Task: estimate the DFT (PBE) result for VH2 in Fm-3m (in the TiH2 lattice).
Answer: lowest Γ-point phonon frequency excluding acoustic modes (imaginary reported as negative) 908.6 1/cm